Computed values

According to DFT (r2SCAN), AgLa5S8 (space group No. 82) (remark: signs depend on the cell's orientation) has a second-harmonic generation coefficient d14 of 6.53 pm/V and a second-harmonic generation coefficient d31 of 0.17 pm/V.